First-principles data

Q: What does HSE06-D3(BJ)//r²SCAN+rVV10 give for the etch step (*O)2Si(OH)2 + H2O(g) → (*O)Si(OH)3 + *OH (H2O breaking the Si-O back bond, with a neighbouring group of the surface as the proton's relay; once the site has reacted with 1 H2O) on non-crystalline SiO₂ with free OH at an areal density of 1.4 nm⁻² (four-coordinate Si site, Si-O = 1.61/1.63/1.63/1.64 Å in the initial state, 1.63 Å bond dissociates, 1.45 nm² periodic cell) (remark: one patch of a glass that a learned potential made; one site of one small amorphous model; the surface is metastable, as it has a lower form)?
A: The calculated gap of the thin slab with its surface states (before the step) is 7.10 eV, the highest occupied level of the slab (before the step, relative to vacuum) is -8.76 eV and the lowest unoccupied level of the slab (before the step, relative to vacuum) is -1.66 eV.